Simulation summary

When ordered ReS0.5Te1.5 (space group P-1, triclinic) is calculated with r2SCAN+D3(BJ), the formation energy is -0.3 eV per atom.
We ran HSE on KZnP (space group P-6m2) and found that its formation energy is -0.5 eV per atom.
When IrPTe (space group Pbca) is calculated with LDA (remark: doubtful: it includes the strain energy of another functional's geometry), the formation energy is -0.5 eV per atom.
We ran r2SCAN+D3(BJ)-ATM on RbICl (space group P-1, triclinic) and found that its formation energy is -1.6 eV per atom.
We ran r²SCAN on Fr2MoOCl5 (space group I4mm, tetragonal) and found that its formation energy is -1.9 eV per atom.
We ran r2SCAN+SOC on the indium gallium aluminum antimonide In4GaAlSb6 (space group P3m1, trigonal) and found that its formation energy is -0.2 eV per atom.
When the Rh-Ni compound Rh3Ni (space group Pmmm, orthorhombic) is calculated with PET-OMat-S (machine-learned potential), the formation energy is 0.0 eV per atom.
When HfTi2Fe3IrRh2Ga3 (space group Cm, monoclinic) is calculated with MACE-MPA-0 (machine-learned potential), the formation energy is -0.6 eV per atom.